Within transition-state theory on ωB97M-V//r2SCAN+rVV10, the reaction O-H* + Si2H6 → O-SiH2(SiH3)* + H2 on methylated amorphous SiO2 with 2.8 × 10¹⁴ Si-CH3/cm² and 1.4 × 10¹⁴ OH/cm² (SiOCH model) (A = 1.45 nm², P = 10 Pa) (remark: not checked against measurements; one patch of a glass that a learned potential made; the slab may have a lower form) is found to have a log10 of the rate constant of desorption of the gaseous product in s⁻¹ (250 °C) of 12.8.
Within r2SCAN, a Zn atom (bonded to 3 O and 1 H; to 3 O without the defect; 1.65 Å from the defect) at interstitial H (charge -1; as H on metal; nearest metals Zn at 1.6 Å, Zn at 1.7 Å, In at 2.7 Å, Zn at 2.7 Å and In at 2.8 Å) in amorphous oxide of In and Zn in the atomic ratio 1:3 (remark: not checked against measurements; a learned potential made the glass; usually not the lowest form at this charge; without the cell's charged background, about 0.2 eV higher per unit of positive charge; with the core hole its sign may differ) is found to have an initial-state Zn 1s binding-energy shift (relative to its element's mean in the defect-free film) of 0.69 eV and an initial-state Zn 1s binding-energy shift (relative to the same atom without the defect) of -0.51 eV.
O in an interstitial position (O_i) in 2H-molybdenum(IV) selenide was studied in G0W0 from r2SCAN + r2SCAN+rVV10 relaxation energies (remark: a lower state may be missing; a charge may not be stable; not converged with the cell's size; not checked against measurements), where its transition level above valence band (0/-1) equals 1.33 eV.
Within LAK on r2SCAN geometries, a Ga atom (bonded to 4 O at 1.78 to 1.86 Å) in amorphous phase of InGaZnO4 (270 K/ps quench) (defect-free, melt-quenched sample 7) (remark: such values missed their lab check; a learned potential made the glass) is found to have a quadrupole coupling C_Q of ⁷¹Ga of -15.1 MHz.
Within r2SCAN-D4/SMD//B3LYP-D4 with no outer waters, the aqueous conversion of [Sn(C2H4O2)(OH)(H2O)2]⁺ (distorted seesaw, singlet, ligand bound by 1 carboxyl O, protonated at carboxyl O) to [Sn(C2H3O2)(H2O)3]⁺ (square pyramidal, singlet, ligand bound by 2 carboxyl O) (balanced by liquid water; ligand, in any protonation state: acetate) (remark: not checked against measurements) is found to have a standard Gibbs energy change at 25 °C of -9.5 kJ/mol.
Within RPBE//rev-vdW-DF2, the dissociation of adsorbed CH2CH2I into adsorbed C2H4 and I on Ir(111) is found to have an activation barrier from the adsorbed reactant of 0.13 eV.
Zn-doped, O-deficient anatase TiO2 (2 Zn_Ti + 2 V_O in 8 f.u.) (stress-free P21 cell, most stable atomic arrangement found, axes from the ideal anatase lattice (a ≤ b), evaluated for a single domain at 0 K with strain clamped) was studied in PBEsol (remark: the same calculation in r2SCAN+rVV10 missed its lab check; the anatase cell is probably only metastable; the anatase cell is partly reconstructed), where its permittivity between fields of ±1 MV/cm (along b) equals 25.5, its polarization induced by 1 MV/cm (along b) equals 2.17 μC/cm² and its energy density stored at 1 MV/cm (along b) equals 1.08 J/cm³.
Within a collision-limit estimate on CCSD(T)//PBE0-D3(BJ), the gas-phase reaction SeMe(NHMe) → SeMe + NHMe (remark: not checked against measurements) is found to have a log10 of an upper bound on the high-pressure rate constant in s⁻¹ (200 °C) of -5.9, a log10 of an upper bound on the high-pressure rate constant in s⁻¹ (300 °C) of -1.7 and a log10 of an upper bound on the high-pressure rate constant in s⁻¹ (400 °C) of 1.2.
The reaction Hf(NEtMe)4 → HfC12H32N4(H)* (in which the surface's O-H bond parts, with what it took from the surface in brackets; Hf(NEtMe)4 = tetrakis(ethylmethylamido)hafnium) at a full inhibitor layer of butylphosphonic acid (bound by BuPO3H2 + OH* → PC4H10O3* + H2O; 3.3 per nm²), less one molecule per cell, on amorphous HfO2 with 6.7×10¹⁴ OH/cm² (A = 1.19 nm², P = 10 Pa) was studied in transition-state theory on r2SCAN+rVV10 (remark: not checked against measurements; from a constrained structure, not a true saddle; one patch of a glass that a learned potential made; the product can fall back, so it assumes a further step that takes 1 s; with estimated vibrations), where its log10 of the net rate per site in s⁻¹, ignoring competing reactions (150 °C) equals 2.7, its log10 of the net rate per site in s⁻¹, ignoring competing reactions (250 °C) equals -1.6 and its log10 of the net rate per site in s⁻¹, ignoring competing reactions (350 °C) equals -4.6.
oxygen-deficient antipolar Pbca ZrO2 with cation fractions of 6.25% Gd and 3.12% Si compensated by vacancies at 1.56% of the oxygen positions (fully relaxed Zr29Gd2SiO63 supercell, one special quasi-random structure) was studied in HSE06 on r2SCAN+rVV10 geometries (remark: not checked against measurements; 4f levels left out), where its highest filled level relative to the polar Pca21 phase's (aligned at the anions) equals -0.12 eV and its lowest empty level relative to the polar Pca21 phase's (aligned at the anions) equals 0.02 eV.
Within ωB97M-V//ωB97X-D3(BJ), the EI fragmentation Sc(NH2)2 + e⁻ → [NH2]⁺ + Sc(NH2) + 2e⁻ (gas phase) (remark: not checked against measurements) is found to have a thermochemical threshold energy at 0 K of 14.90 eV.
Within optB88-vdW//rev-vdW-DF2, the reaction AlH(CH3)2* + ScI3* → AlH(CH3)2I* + ScI2* on Al/Sc-terminated Al3Sc(111) (remark: the same calculation in rev-vdW-DF2 missed its lab check; the saddle is only one stage's, and another may be higher; DFT didn't follow the whole path; the top lies below the separated reactants or products) is found to have an activation barrier from the separately adsorbed reactants of 0.72 eV.
A Cl-on-Si substitution (ClSi) in palladium monosilicide (space group Pnma, orthorhombic) was studied in r2SCAN, where its relaxation volume (192-site supercell) equals 9.8 Å³, its distance from the defect atom to the nearest Pd atom equals 2.51 Å, its displacement of the Cl defect atom from the center of its site equals 0.31 Å and its Bader charge of the Cl defect atom equals -0.53 e.
the gas-phase dissociation AlMe3(NCMe)⁺ → AlMe2(NCMe) + CH3⁺ (NCMe: acetonitrile) was studied in ωB97M-V//ωB97X-D3(BJ) (remark: not checked against measurements), where its dissociation energy at 0 K equals 5.27 eV.
Within HSE06 on r2SCAN+rVV10 geometries, rutile TiO2 ((111) film at 25% of the full misfit strain on RuO2, space group C2/m) (remark: not checked against measurements; its symmetry isn't settled) is found to have a computed band gap of 3.41 eV.
W on Hf's site in 1T-HfS2 (space group P-3m1) was studied in DD-RSH-CAM (remark: spin-orbit coupling matters here, and is left out; less sure for a partly filled d or f shell), where its transition level above valence band (+2/+1) equals 0.44 eV, its transition level below conduction band (+2/+1) equals 1.60 eV, its transition level above valence band (+1/0) equals 0.77 eV, its transition level below conduction band (+1/0) equals 1.28 eV, its transition level above valence band (0/-1) equals 1.17 eV and its transition level below conduction band (0/-1) equals 0.88 eV.